Computed values

Crystal, System, Theory, Remark, Log10 of the rate per molecule in s⁻¹ under 100 Pa of the co-reactant (200 °C), Log10 of the rate per molecule in s⁻¹ under 100 Pa of the co-reactant (300 °C), Log10 of the rate per molecule in s⁻¹ under 100 Pa of the co-reactant (400 °C)
gas-phase reaction Te(NEtMe)2 + NH3 → Te(NH2)(NEtMe) + HNEtMe, -, transition-state theory on CCSD(T)//PBE0-D3(BJ), not checked against measurements; the barrier from the reactants' complex may be much higher, -6.3, -4.8, -3.7
gas-phase reaction Ge(OMe)4 + H2O → Ge(OH)(OMe)3 + MeOH, -, transition-state theory on ωB97M(2)//PBE0-D3(BJ), not checked against measurements; the barrier from the reactants' complex may be much higher, -4.5, -3.3, -2.5
gas-phase reaction Nb(OEt)5 + NH3 → Nb(NH2)(OEt)4 + EtOH, -, transition-state theory on r2SCAN-D4//PBE0-D3(BJ), not checked against measurements; the saddle lies below the separated products; the barrier from the reactants' complex may be much higher, 0.2, 0.5, 0.7
gas-phase reaction SrCp2 + H2O → SrCp(OH) + CpH, -, transition-state theory on r2SCAN-D4//PBE0-D3(BJ), not checked against measurements; the saddle lies below the separated products; the barrier from the reactants' complex may be much higher, 0.5, 1.7, 2.6
gas-phase reaction Fe(Me-amd)3 + H2O → Fe(OH)(Me-amd)2 + HMe-amd, "Me-amd: N,N'-dimethylacetamidinato", transition-state theory on ωB97M(2)//PBE0-D3(BJ), not checked against measurements; the saddle lies below the separated products; a ground state's spin is unsure; the barrier from the reactants' complex may be much higher, -0.1, 0.1, 0.3
gas-phase reaction Bi(OMe)3 + NH3 → Bi(NH2)(OMe)2 + MeOH, -, transition-state theory on ωB97M-V//PBE0-D3(BJ), not checked against measurements; the barrier from the reactants' complex may be much higher, -1.7, -1.0, -0.5
gas-phase reaction Te(OEt)2 + H2O → Te(OH)(OEt) + EtOH, -, transition-state theory on ωB97M-V//PBE0-D3(BJ), not checked against measurements; the barrier from the reactants' complex may be much higher, -4.1, -3.0, -2.2
gas-phase reaction Si(NCO)4 + H2O → Si(NCO)3(OH) + HNCO, -, transition-state theory on ωB97M-V//PBE0-D3(BJ), not checked against measurements; the barrier from the reactants' complex may be much higher, -9.6, -7.5, -6.1
gas-phase reaction GeH4 + H2S → GeH3(SH) + H2, -, transition-state theory on ωB97M(2)//PBE0-D3(BJ), not checked against measurements; the barrier from the reactants' complex may be much higher, -22.1, -17.5, -14.2
gas-phase reaction MoOBr4 + SiH4 → Mo(O)HBr3 + SiH3Br, -, transition-state theory on CCSD(T)//PBE0-D3(BJ), not checked against measurements, -6.1, -4.6, -3.5
the gas-phase reaction SiH3(NiPr2) + HF → SiH3F + HNiPr2, -, transition-state theory on ωB97M(2)//PBE0-D3(BJ), not checked against measurements; the barrier from the reactants' complex may be much higher, 0.5, 0.8, 0.9
gas-phase reaction SrCp2 + NH3 → SrCp(NH2) + CpH, -, transition-state theory on r2SCAN-D4//ωB97M-V, not checked against measurements; the saddle lies below the separated products; the barrier from the reactants' complex may be much higher, -8.8, -5.9, -3.8
gas-phase reaction SiH3(NMe2) + NH3 → SiH2(NH2)(NMe2) + H2, -, transition-state theory on ωB97M(2)//PBE0-D3(BJ), not checked against measurements; the barrier from the reactants' complex may be much higher, -15.0, -12.0, -9.9
gas-phase reaction Ge(NEtMe)4 + NH3 → Ge(NH2)(NEtMe)3 + HNEtMe, -, transition-state theory on ωB97M-V//PBE0-D3(BJ), not checked against measurements; the barrier from the reactants' complex may be much higher, -12.9, -10.2, -8.3
the gas-phase reaction B(OEt)3 + H2S → B(OEt)2(SH) + EtOH, -, transition-state theory on ωB97M(2)//PBE0-D3(BJ), not checked against measurements; the barrier from the reactants' complex may be much higher, -10.9, -8.6, -6.9
gas-phase reaction B(NEtMe)3 + NH3 → B(NH2)(NEtMe)2 + HNEtMe, -, transition-state theory on CCSD(T)//PBE0-D3(BJ), not checked against measurements; the barrier from the reactants' complex may be much higher, -11.4, -9.0, -7.3
the gas-phase reaction AsH2(tBu) + NH3 → AsH2(NH2) + isobutane, -, transition-state theory on PBE0-D3(BJ), not checked against measurements; the barrier from the reactants' complex may be much higher, -25.0, -20.2, -16.8
gas-phase reaction Sb(SiMe3)3 + HF → Sb(SiMe3)2F + SiHMe3, -, transition-state theory on CCSD(T)//PBE0-D3(BJ), not checked against measurements; the barrier from the reactants' complex may be much higher, -19.3, -15.4, -12.5
the gas-phase reaction Ir(Me-amd)(C2H4)2 + NH3 → Ir(NH2)(C2H4)2 + HMe-amd, "Me-amd: N,N'-dimethylacetamidinato", transition-state theory on PBE0-D3(BJ), not checked against measurements; the saddle lies below the separated products; the reactants first form a complex; the barrier from the reactants' complex may be much higher, -6.2, -3.6, -1.7
gas-phase reaction SiMe3(NHSiMe3) + HF → SiMe2F(NHSiMe3) + CH4, -, transition-state theory on CCSD(T)//PBE0-D3(BJ), not checked against measurements; the barrier from the reactants' complex may be much higher, -12.9, -10.3, -8.4
gas-phase reaction La(NEtMe)3 + NH3 → La(NH2)(NEtMe)2 + HNEtMe, -, transition-state theory on CCSD(T)//PBE0-D3(BJ), not checked against measurements; the saddle lies below the separated products; the reactants first form a complex; the barrier from the reactants' complex may be much higher, 6.5, 5.8, 5.3
gas-phase reaction PH2(tBu) + NH3 → PH(tBu)(NH2) + H2, -, transition-state theory on ωB97M(2)//PBE0-D3(BJ), not checked against measurements; the barrier from the reactants' complex may be much higher, -26.2, -21.3, -17.8
gas-phase reaction SiH2I2 + NH3 → SiHI2(NH2) + H2, -, transition-state theory on r2SCAN-D4//PBE0-D3(BJ), not checked against measurements; the barrier from the reactants' complex may be much higher, -11.5, -9.0, -7.2
gas-phase reaction Mg(NEt2)2 + NH3 → Mg(NH2)(NEt2) + HNEt2, -, transition-state theory on ωB97M-V//PBE0-D3(BJ), not checked against measurements; the saddle lies below the separated products; the reactants first form a complex; the barrier from the reactants' complex may be much higher, 6.6, 5.8, 5.3
gas-phase reaction MoCpEt(CO)3 + NH3 → MoCp(NH2)(CO)3 + C2H6, -, transition-state theory on PBE0-D3(BJ), not checked against measurements; the barrier from the reactants' complex may be much higher, -21.2, -17.0, -14.0
gas-phase reaction MgCp2 + NH3 → MgCp(NH2) + CpH, -, transition-state theory on ωB97M-V//PBE0-D3(BJ), not checked against measurements; the saddle lies below the separated products; the barrier from the reactants' complex may be much higher, -5.6, -4.0, -2.8
gas-phase reaction Rh(hfac)3 + H2 → RhH(hfac)2 + Hhfac, hfac: hexafluoroacetylacetonato, transition-state theory on r2SCAN-D4//PBE0-D3(BJ), not checked against measurements; oxidative addition wasn't searched, -11.6, -8.6, -6.5
the gas-phase reaction TiCl4 + H2 → TiHCl3 + HCl, -, transition-state theory on PBE0-D3(BJ), not checked against measurements; the saddle lies below the separated products, -13.0, -9.9, -7.7
gas-phase reaction BBr3 + NH3 → BBr2(NH2) + HBr, -, transition-state theory on r2SCAN-D4//PBE0-D3(BJ), not checked against measurements; the barrier from the reactants' complex may be much higher, 3.6, 3.4, 3.3
gas-phase reaction Nb(OEt)5 + HF → NbF(OEt)4 + EtOH, -, transition-state theory on ωB97M-V//PBE0-D3(BJ), not checked against measurements; the reactants first form a complex; a lower saddle may have been missed; the barrier from the reactants' complex may be much higher, 5.5, 4.9, 4.5
gas-phase reaction InEt3 + NH3 → InEt2(NH2) + C2H6, -, transition-state theory on CCSD(T)//PBE0-D3(BJ), not checked against measurements; the barrier from the reactants' complex may be much higher, -5.2, -3.8, -2.9
gas-phase reaction V(OEt)4 + H2O → V(OH)(OEt)3 + EtOH, -, transition-state theory on PBE0-D3(BJ), not checked against measurements; the saddle lies below the separated products; the barrier from the reactants' complex may be much higher, -0.6, -0.3, 0.0